Compound & Case & Method & Ge-F distance at the transition state (a bond that the reaction forms) [Å] & Ge-H distance at the transition state (a bond that the reaction forms) [Å] & Fluorine–hydrogen separation in the transition state for the bond that breaks [Å] & Scissile Ge–Ge bond length in the transition-state geometry [Å] & Lower limit of the transition-state imaginary vibrational frequency [cm-1] \\
\hline
Ge(110):H (1 H per top Ge) & etch step (*Ge)(*GeH)2Ge(OCH3) + HF(g) → (*Ge)(*GeH)GeF(OCH3) + *GeH2 (HF breaking the Ge-Ge chain bond), 1.36 nm² slab model & r2SCAN+rVV10 & 2.06 & 1.70 & 1.31 & 3.01 & 762 \\